Computed values

[r2SCAN+rVV10] amorphous InGaZnO4 slab bearing 6.9 OH per square nanometer of surface, band of the symmetric C-H stretch of CH3 bonded to Al (one mode per cell) at the reacting site after the step O-H* + O-AlMe2* → (O)2AlMe* + CH4 (earlier: AlMe3 monomer binds at O-H and loses Me as CH4), cell area 1.2 nm² (remark: one small patch, and a learned potential made the glass; noisy force constants; the product may have lower forms): Cartesian force constant between the bond's two atoms (along the bond) = 29.8 eV/Å²
[harmonic transition-state theory on rev-vdW-DF2] reaction AlCl3F* → AlCl3* + F* on Al-terminated Al3Ta(110) precovered with 8.6 F per nm², surface cell area 1.4 nm² (remark: this method missed its lab check on clean surfaces' barriers; the surface itself rearranges; an adsorbed state may be short-lived; only an estimate, as no saddle converged; may be too fast, as any rise to the separated fragments isn't counted): log10 of the forward rate constant in s⁻¹ (200 °C) = -5.7, log10 of the forward rate constant in s⁻¹ (300 °C) = -2.4, log10 of the forward rate constant in s⁻¹ (400 °C) = -0.1
[r2SCAN+rVV10] densified amorphous SiO2, reaction Si-O + HCl → Si-Cl + H-O of one molecule with one Si-O bond, at one 1.62 Å bond picked as typical, with the attacked Si bonded to 4 O, and the leaving O to 2 Si at an angle of 139° to the bond (remark: the glass is a bond-switching model; the attacked bond doesn't fully break): zero-point correction to the transition-state energy (relative to the free gas and the empty glass) = 0.01 eV, zero-point correction to the reaction energy (from the free gas and the empty glass) = 0.14 eV
[HSE06 ΔSCF on r2SCAN geometries] a-InGaZnO (In:Ga:Zn = 1:3:6), Zn atom (neighbours O at 1.88, 1.93 and 1.99 Å; nearest metal Zn at 2.73 Å; 3.28 Å from the defect) at an O vacancy (charge +2; the missing O was bonded to 2 Ga and 1 Zn; nearest metals Ga at 1.8 Å, Zn at 1.9 Å, Ga at 2.7 Å, In at 3.1 Å and Zn at 3.1 Å) (remark: not checked against measurements; a learned potential made the glass; without the cell's charged background, about 0.2 eV higher per unit of positive charge): core-level Zn 2p binding-energy shift (relative to its element's mean in the defect-free film) = 1.03 eV